Calculated properties

Calculations on a free-standing (110) film of 6 cation layers cut from non-polar orthorhombic (Pbcn) ZrO2 (indexed on a 5.0 × 5.6 × 5.2 Å cell, bare, held to its symmetry) with r²SCAN+rVV10 (remark: not checked against measurements; the Pbcn crystal isn't quite a minimum; keeps its phase only while its symmetry is held) yield an effective coordination number in cation layer 1 (counted from the surface, mean of both faces) of 5.3, an effective coordination number in cation layer 2 (counted from the surface, mean of both faces) of 5.8 and an effective coordination number in cation layer 3 (counted from the surface, mean of both faces) of 5.8.

Calculations on a free-standing (011) film of 8 cation layers cut from non-polar orthorhombic (Pbcn) HfO2 (indexed on a 4.9 × 5.7 × 5.2 Å cell, with 2 H2O taken up on each face per 38 Å² cell) with r²SCAN+rVV10 (remark: not checked against measurements; sensitive to the arrangement of H) yield an effective coordination number in cation layer 1 (counted from the face with the higher vacuum level) of 5.2, an effective coordination number in cation layer 2 (counted from the face with the higher vacuum level) of 5.8, an effective coordination number in cation layer 3 (counted from the face with the higher vacuum level) of 5.9, an effective coordination number in cation layer 4 (counted from the face with the higher vacuum level) of 5.9, an effective coordination number in cation layer 5 (counted from the face with the higher vacuum level) of 5.9 and an effective coordination number in cation layer 6 (counted from the face with the higher vacuum level) of 5.9.

Calculations on a freestanding Hf₀.₅Zr₀.₅O₂ membrane with (111) faces and 5 cation layers, derived from the centrosymmetric Pbcn polymorph ((hkl) in the 4.9 × 5.7 × 5.2 Å cell setting, Hf/Zr ordered in alternate planes, in-plane εxx = εyy = -1.5%, no adsorbates) with r²SCAN+rVV10 (remark: not checked against measurements; it may have no barrier to the lower form; only metastable) yield an effective coordination number in cation layer 1 (counted from the polarization's positive face) of 5.4, an effective coordination number in cation layer 2 (counted from the polarization's positive face) of 6.3, an effective coordination number in cation layer 3 (counted from the polarization's positive face) of 6.2, an effective coordination number in cation layer 4 (counted from the polarization's positive face) of 5.7 and an effective coordination number in cation layer 5 (counted from the polarization's positive face) of 5.1.